First-principles data

Task: estimate the hybrid DFT (HSE06) result for a (110)-oriented surface of Sr₂MgBi₂ in Cmc2₁, No. 36 (9.4 Å film).
Answer: EA 2.45 eV